DFT results

According to r2SCAN on r2SCAN+rVV10 geometries, an O atom (in CO2; bonded to C) of reacted CO2 (turned into C2H3O2 (with CH3 from the slab, on Si)) on α-cristobalite-type SiO2(101) with 4.9 CH3/nm² attached to surface silicon atoms (adsorbed at an areal density of 0.61/nm²) (remark: other products may be lower) has a ground-state Bader charge of O of -1.19 e, a Bader charge of O with the core hole (hole charge included) of -0.66 e and a Bader electrons gained by the adsorbate upon core-hole creation (overestimates the charge transfer) of 0.40.